Calculated properties

[PET-OMat-S (machine-learned potential)] SrAu2AgAl2 (space group P-3m1): elastic constant C44 = 26.55 GPa, Poisson's ratio (Hill average) = 0.288, longitudinal speed of sound in a polycrystal = 3.617 km/s, transverse speed of sound in a polycrystal = 1.973 km/s, elastic Debye temperature = 235.3 K
[optB86b-vdW] Zr2TiNi4Sb4 (space group I-42m), bismuth substituting for antimony (BiSb) (site 1 of 2), 1-in-12 replacement (remark: doubtful: it includes the strain energy of another functional's geometry): substitution energy = 0.73 eV
[DFT (LDA)] Ga3B15P17O (space group P31m): density of states within about 0.4 eV of the Fermi level = 0.080 states/eV per atom
[DFT (r2SCAN)] Pd4CuSn (1 0 0) (space group C2/m), 9.0 Å slab: surface energy = 1.27 J/m²
[r2SCAN+SOC] Sr2Au4InGa3 (space group P-4m2), neutral vacant strontium site (VSr), 30-atom supercell: density of states within about 0.4 eV of the Fermi level = 0.427 states/eV per atom
[DFT (r2SCAN)] Ta6Mo (space group I4/mmm): density of states within about 0.4 eV of the Fermi level = 1.131 states/eV per atom
[hybrid DFT (HSE06)] Ti3RhZn2 (space group P4mm), neutral vacant titanium site (VTi) (next to 9 Ti and 5 Zn), 24-atom supercell: density of states within about 0.4 eV of the Fermi level = 0.545 states/eV per atom
[DFT (PBEsol)] In4NPAs2 (space group Pmm2), silicon substituting for phosphorus (SiP), 1-in-4 replacement: substitution energy = 1.49 eV
[DFT (PBEsol)] Sc3In2Te6 (space group C2/m): density of states within about 0.4 eV of the Fermi level = 0.288 states/eV per atom, shear modulus (Hill average) = 20.27 GPa, Young's modulus (Hill average) = 50.79 GPa, Poisson's ratio (Hill average) = 0.253, longitudinal speed of sound in a polycrystal = 3.286 km/s, transverse speed of sound in a polycrystal = 1.890 km/s
[MS-PBEl] Zr2TiNbN4 (space group P4mm): density of states within about 0.4 eV of the Fermi level = 0.367 states/eV per atom
[SG4] CuIn3As2Se2 (space group P-4m2), neutral As vacancy, 32-atom cell, from the pure elements: formation energy = 2.06 eV
[vdW-DF3-opt2] Ca3Au2AgIn3 (10-10) (space group P-62m), 20.5 Å slab (remark: doubtful: it includes the strain energy of another functional's geometry): surface energy = 0.96 J/m²
[DFT (r2SCAN)] MoIr2Co (space group Amm2), iron substituting for iridium (FeIr) (site 2 of 3), 1-in-16 replacement: density of states within about 0.4 eV of the Fermi level = 0.629 states/eV per atom, spin polarisation near the Fermi level = 2.54 %, net spin moment of the cell = 11.33 μB, largest spin moment on one atom = 2.368 μB
[r2SCAN+rVV10] CuSnS3 (space group P2_1/m): density of states within about 0.4 eV of the Fermi level = 0.311 states/eV per atom
[hybrid DFT (HSE06)] In2NAs (space group P1), neutral interstitial arsenic (As_i), 24-atom supercell: calculated gap between filled and empty levels = 0.000 eV
[DFT (PBEsol)] Mg3Y2Au4 (space group P-3m1), (0001) surface, 9.5 Å film: density of states within about 0.2 eV of the Fermi level = 0.588 states/eV per atom